Calculated properties

Crystal; Symmetry; System; Functional; Remark; Result
W; Im-3m; ordered alloy with Ni on 1 of 16 W sites, neutral W15Ni cell of symmetry Pm-3m, in tension along [100], other stresses relaxed; DFT (PBEsol); -; "true tensile stress (at 13.8% tensile strain) 23.4 GPa; true tensile stress (at 15% tensile strain) 22.7 GPa"
hexagonal Co; P6_3/mmc, no. 194; strained along the (10-10) plane normal, no lateral cell relaxation; DFT (PBEsol); -; "true tensile stress (at 1.2% tensile strain) 4.73 GPa; true tensile stress (at 3% tensile strain) 11.0 GPa; true tensile stress (at 6% tensile strain) 19.5 GPa; true tensile stress (at 9% tensile strain) 26.1 GPa; true tensile stress (at 12% tensile strain) 30.8 GPa"
TiSi2; Cmcm; C49 structure, axes a < c < b, in tension along [001], other stresses relaxed; r2SCAN meta-GGA; past the first instability in r2SCAN; "true tensile stress (at 15% tensile strain) 26.3 GPa; true tensile stress (at 17.5% tensile strain) 27.7 GPa; true tensile stress (at 20% tensile strain) 28.8 GPa; true tensile stress (at 22.5% tensile strain) 28.5 GPa"
InP; P63mc; wurtzite structure, in tension along [2-1-10], other stresses relaxed; DFT (PBEsol); -; "true tensile stress (at 1% tensile strain) 0.86 GPa; true tensile stress (at 2.5% tensile strain) 2.09 GPa; true tensile stress (at 5% tensile strain) 3.94 GPa; true tensile stress (at 7.5% tensile strain) 5.59 GPa; true tensile stress (at 10% tensile strain) 6.96 GPa; true tensile stress (at 12.5% tensile strain) 8.07 GPa"
VSi2; P6222; C40 structure, in tension along [0001], other stresses relaxed; r2SCAN meta-GGA; run without spin, though a magnetic state lies lower at the highest stress; "true tensile stress (at 15% tensile strain) 36.0 GPa; true tensile stress (at 17.5% tensile strain) 37.5 GPa; true tensile stress (at 20% tensile strain) 37.8 GPa; true tensile stress (at 22.5% tensile strain) 37.4 GPa; true tensile stress (at 25% tensile strain) 36.3 GPa"
Ru; P6_3/mmc, no. 194; ordered alloy with Ag on 1 of 16 Ru sites, Ru15Ag (P-6m2), uncharged cell, stretched in the [0001] direction with all other strains free to relax; RPBE; -; "true tensile stress (at 15% tensile strain) 28.3 GPa; true tensile stress (at 17.5% tensile strain) 28.1 GPa; true tensile stress (at 20% tensile strain) 26.9 GPa"